First-principles data

Y₂CuAl₃ in Cm by HSE12s → calculated band gap 0.00 eV